First-principles data

ordered CaAl₁.₅Ga₀.₅B₂O₇ in #146 | SCAN (remark: doubtful: it includes the strain energy of another functional's geometry) | energy of mixing from CaAl2B2O7 and CaGa2B2O7 in the R-3c structure: -0.263 meV/atom
CdHg₂STe₂ in #44, gallium substitutional on mercury (Ga_Hg) (next to 4 Te), site fraction 1/10 | r2SCAN+SOC (remark: doubtful: it includes the strain energy of another functional's geometry) | substitution energy: 0.14 eV
InAl2P3 in Cc, (010) surface, 17.8 Å film | HISS | ionization energy: 6.29 eV
Zr2PtSi2 in C2/m, Hf substituting for Zr, 1 in 14 | r²SCAN | lattice constant a: 6.592 Å | lattice constant b: 8.256 Å | lattice constant c: 3.794 Å | mean distance from the doped site to its 15 nearest neighbours: 3.087 Å | change in volume per atom: -0.204 %